rev-vdW-DF2//r2SCAN+rVV10 gives diethylzinc adsorbed on a full inhibitor layer of butanethiol (bound by BuSH + OH* → C4H9S* + H2O; 3.3 per nm²) on amorphous HfO2 surface bearing 6.7 OH groups per nm² (supercell area of 1.19 nm²) (remark: not checked against measurements; one patch of a glass that a learned potential made) an adsorption energy for molecular (undissociated) adsorption, negative if favourable of -0.44 eV.